First-principles data

Within r2SCAN, AlTi2B2 (P-6m2) is found to have a mean atomic volume of 12.0 Å3/atom. Cu2TiTe3 (Imm2) was studied in r2SCAN, where its density equals 5.68 g/cm^3, its signed distance to the hull of all other phases (positive above) equals 162 meV atom⁻¹ and its cohesive energy (E_coh) equals 3.54 eV atom⁻¹. Within r2SCAN+rVV10, fluorite europium difluoride (remark: the magnetic order is undecided) is found to have a net magnetic moment μ of 2.33 μB/atom. OsLaI (P-3m1) was studied in vdW-DF-cx, where its ΔE_f equals -0.75 eV atom⁻¹. PdPt2Si (Imma) was studied in the RPA on formation and cohesion (on PBEsol's orbitals), where its formation energy from exact exchange plus RPA correlation (EXX+RPA) equals -0.53 eV atom⁻¹. manganese(II) chromate (P-1) was studied in r2SCAN+U, where its calculated band gap E_g equals 0.00 eV. MnLiSb (P4/nmm) was studied in r2SCAN+rVV10, where its ΔE_f equals -0.47 eV atom⁻¹. Ti2Lu5LiO12 (P-1) was studied in r2SCANh, where its calculated minimum direct band gap equals 4.64 eV and its density equals 8.47 g/cm^3. CrCO3 (P21/m) was studied in r2SCAN+U, where its ΔE_f equals -1.67 eV atom⁻¹. Within r2SCAN, Au3Cu3Si (R-3m) is found to have a ΔE_f of 0.05 eV atom⁻¹. When GeO2 (P3121) is measured, the density is 4.25 g/cm³ (hexagonal, 298 K) and the cohesive energy is 4.9094 eV per atom (hexagonal, 0 K). Within r2SCAN, α-quartz germanium oxide (P3_121) is found to have a density of 4.26 g/cm^3, a signed distance to the hull of all other phases (positive above) of 58 meV atom⁻¹ and a cohesive energy (E_coh) of 4.95 eV atom⁻¹. AuYTe2 (Pnnm) was studied in r2SCAN+rVV10, where its ΔE_f equals -0.98 eV atom⁻¹. CuMnGe (F-43m) was studied in r2SCAN, where its density equals 6.74 g/cm^3, its cohesive energy (E_coh) equals 3.75 eV atom⁻¹ and its total density of states (TDOS) at E_F equals 0.22 per eV per atom. Within r2SCAN, RuZr6Si2 (I4/m) is found to have a ΔE_f of -0.63 eV atom⁻¹. Within r2SCAN, Sn3CuTi5 (P6_3/mcm) is found to have a ΔE_f of -0.38 eV atom⁻¹. Within r2SCAN, GaTa2C (R3m) is found to have a net magnetic moment μ of 0.00 μB/atom. Rb2SiOSe2 (C2/m) was studied in HSEsol, where its calculated minimum direct band gap equals 3.82 eV, its density equals 3.43 g/cm^3 and its signed distance to the hull of all other phases (positive above) equals 59 meV atom⁻¹. YTlF6 (Amm2) was studied in optB86b-vdW, where its ΔE_f equals -3.06 eV atom⁻¹. Mn2Th2Ge2C (C2/m) was studied in r2SCAN, where its largest local moment equals 2.86 μB, its saturation magnetic polarisation J_s equals 0.00 T, its absolute value of the spin polarization at E_F equals 0.0 % and its E(lowest non-FM order) − E(FM) equals -188 meV per magnetic atom. Ir4LuLaP4 (P4mm) was studied in r2SCAN, where its shear modulus G equals 75 GPa and its E equals 200 GPa. Within r2SCAN, SiBPO6 (P2_12_12_1) is found to have a net magnetic moment μ of 0.00 μB/atom. Within r2SCAN+U, HfMnO3 (R-3) is found to have a density of 7.65 g/cm^3 and a signed distance to the hull of all other phases (positive above) of 31 meV atom⁻¹. Within HSE06, KRb2CsS4 (P3m1) is found to have a calculated band gap E_g of 2.64 eV. Within PET-OMat, by classical dynamics at 300 K, Sr2CeZrO6 (P21/c) (temperature: 2400) is found to have a linear thermal expansion coefficient at 300 K from molecular dynamics with a universal interatomic potential of 11.9 ×10⁻⁶ K⁻¹.